Calculated properties

With r²SCAN, we obtain for monoclinic BaIn$_{2}$ZrSe$_{6}$ in P2$_{1}$/m a volume per atom of 28.2 Å³ per atom. Calculations on tetragonal YTiNi in P4/nmm with r²SCAN yield a volume per atom of 19.4 Å³ per atom. Calculations on monoclinic IrTeF$_{7}$ in P2$_{1}$/m with r²SCAN+rVV10 yield a volume per atom of 16.0 Å³ per atom. Calculations on triclinic BaAg$_{2}$MnO$_{6}$ in P-1 with r²SCAN+U yield a volume per atom of 14.6 Å³ per atom.